Within HSE06+D3(BJ), dehydroxylated pyrophyllite (Al$_2$Si$_4$O$_{11}$) [P$\bar{1}$] ((001) plane strained biaxially by +1.5%) is found to have a lowest optical phonon at the zone centre (negative if imaginary) of 93.02 cm⁻¹.